Sr7Nb5O18 in P-1 by a learned potential, on a structure that the potential relaxed and DFT didn't → V_MLIP (MLIP-relaxed geometry, not DFT-relaxed) 13.43 Å³/atom, MLFF formation energy E_form of the MLFF-optimised structure without DFT re-optimisation -3.128 eV/atom, machine-learned force field energy above the hull of competing phases (MLFF-optimised geometry, not optimised by DFT) 44 meV/atom
Ba3Sc4O9 in P63/m by a learned potential, on a structure that the potential relaxed and DFT didn't → V_MLIP (MLIP-relaxed geometry, not DFT-relaxed) 14.42 Å³/atom, MLFF formation energy E_form of the MLFF-optimised structure without DFT re-optimisation -3.579 eV/atom, machine-learned force field energy above the hull of competing phases (MLFF-optimised geometry, not optimised by DFT) 53 meV/atom
YBeH2BO5 in Pc by a learned potential, on a structure that the potential relaxed and DFT didn't → V_MLIP (MLIP-relaxed geometry, not DFT-relaxed) 8.20 Å³/atom, MLFF formation energy E_form of the MLFF-optimised structure without DFT re-optimisation -2.685 eV/atom, machine-learned force field energy above the hull of competing phases (MLFF-optimised geometry, not optimised by DFT) 41 meV/atom
CsAgI2 in Cmcm by a learned potential, on a structure that the potential relaxed and DFT didn't → V_MLIP (MLIP-relaxed geometry, not DFT-relaxed) 39.13 Å³/atom, MLFF formation energy E_form of the MLFF-optimised structure without DFT re-optimisation -1.048 eV/atom, machine-learned force field energy above the hull of competing phases (MLFF-optimised geometry, not optimised by DFT) 9 meV/atom
MgCoSb2 in Pnma by a learned potential, on a structure that the potential relaxed and DFT didn't → V_MLIP (MLIP-relaxed geometry, not DFT-relaxed) 20.19 Å³/atom, MLFF formation energy E_form of the MLFF-optimised structure without DFT re-optimisation -0.208 eV/atom, machine-learned force field energy above the hull of competing phases (MLFF-optimised geometry, not optimised by DFT) 125 meV/atom
BaB2C4 in Amm2 by a learned potential, on a structure that the potential relaxed and DFT didn't → V_MLIP (MLIP-relaxed geometry, not DFT-relaxed) 13.25 Å³/atom, MLFF formation energy E_form of the MLFF-optimised structure without DFT re-optimisation -0.293 eV/atom, machine-learned force field energy above the hull of competing phases (MLFF-optimised geometry, not optimised by DFT) 16 meV/atom
BiSc3Te6 in Cm by a learned potential, on a structure that the potential relaxed and DFT didn't → V_MLIP (MLIP-relaxed geometry, not DFT-relaxed) 31.16 Å³/atom, MLFF formation energy E_form of the MLFF-optimised structure without DFT re-optimisation -1.086 eV/atom, machine-learned force field energy above the hull of competing phases (MLFF-optimised geometry, not optimised by DFT) 21 meV/atom
Sr2Ag2BiAs in Pmmn by a learned potential, on a structure that the potential relaxed and DFT didn't → V_MLIP (MLIP-relaxed geometry, not DFT-relaxed) 26.62 Å³/atom, MLFF formation energy E_form of the MLFF-optimised structure without DFT re-optimisation -0.762 eV/atom, machine-learned force field energy above the hull of competing phases (MLFF-optimised geometry, not optimised by DFT) 15 meV/atom